Simulation summary

crystal, space group, system, method, remark, substitution energy [eV]
ordered Mg0.5Zn0.5S, "P-4m2, #115", "In_Mg, 1 out of 8", PET-OMat-S (machine-learned potential), -, 2.38
AlNi3La2Ge4, "C222, #21", "As_Ge (site 1 of 3), 1 out of 12", GGA-PBEsol, -, -0.24
In5P2AsSb2, "I-4m2, #119", "Sn_In (next to 2 P and 2 Sb), 1 out of 25", HSE, doubtful, 1.21
FeSi-type RuSi, P213, "Tc substituting for Ru, 1 in 16", HSE, doubtful: it includes the strain energy of another functional's geometry, 0.64
Al3GaAs3Sb, "Amm2, #38", "Cd_Al (next to 2 As and 2 Sb), 1 out of 12", HSE, doubtful: it includes the strain energy of another functional's geometry, 1.45
Bi2SrO4, "R-3m, #166", "Ge_Bi, 1 out of 8", r2SCAN+rVV10, -, -1.31
Cr3Cu2SbS8, "R-3m, #166", "Ag_Cu, 1 out of 4", GGA-PBEsol, -, 0.54
Cu2Ti3O, "P4_132, #213", "Mn_Cu, 1 out of 8", GGA-PBEsol, -, 0.35